First-principles data

Within r²SCAN, MoReB2 (No. 13) (2 + 2 superlattice) is found to have a mean distance from Mo to its 7 nearest neighbours of 2.335 Å and a mean distance from Re to its 7 nearest neighbours of 2.316 Å.